Task: estimate the PBE result for orthorhombic SnSi3 (space group Fmm2, #42) (remark: doubtful: the gap is so narrow that the bands may be crossed or inverted).
Answer: theoretical lowest direct band-gap energy E_dir 0.306 eV

Q: What does MACE-MPA-0 (machine-learned potential) give for cubic V6OsGe (space group Pm-3, #200)?
A: The ΔH_f is -0.34 eV per atom.

Task: estimate the PBE+D3(BJ) result for hexagonal WAsBr (space group P-6m2, #187) (external pressure of 3 GPa).
Answer: lattice parameter a 3.097 Å, c-axis lattice parameter 13.25 Å, density ρ 10.21 g/cm³, mean NN distance 2.615 Å, min. As–1NN distance 2.589 Å and distance from As to its farthest first-shell neighbor 2.589 Å

Q: What does rev-vdW-DF2 give for trigonal B2NSb (space group P3m1, #156) (external pressure of 2 GPa) (remark: doubtful: the average over energy may be far from the value at the Fermi level itself, and can even change the other way)?
A: The near-Fermi-level density of states (DOS, window half-width ≈ 0.4 eV) is 0.265 states/eV per atom.